## BaZrTeO₆ in P312
r2SCAN results
ΔEf: -2.53 eV atom⁻¹

## CuAu₃Ga₂Al₂Te₈ in P2
strained cells' levels (r2SCAN, without spin-orbit coupling) results
hole deformation potential: 2.0 eV

## La2MgO4 in Pbcm, (111) surface
r2SCAN results
ionization potential (IP): 5.06 eV

## Co₃BeSi₄ in C2/m
PBEsol results
ωln: 26.3 meV
London magnetic penetration depth of the defect-free crystal: 59 nm
superconducting coherence length in the clean limit: 299 nm
relative width of the superconducting gap distribution on the Fermi surface: 53 %
λ⟨ω²⟩: 481 meV²

## CoBe8Ga in R3m
r2SCAN results
average volume per atom: 8.7 A^3/atom

## YGeSbTe4 in Pnma, temperature: 900, bands: hse06, carriers: holes, doping: 19
strained cells' stresses (r2SCAN) results
longitudinal elastic constant supplied to AMSET: 34 GPa

## ordered MgIn₂Se₁.₅S₂.₅ in R3m
HSE06 results
calculated min. direct gap: 2.27 eV

## ordered ZnSe₀.₅S₀.₅ in R3m
r2SCAN+rVV10 results
density: 4.81 g/cc
signed distance to the hull of all other phases (positive above): 13 meV per atom
cohesive energy of the solid: 3.17 eV atom⁻¹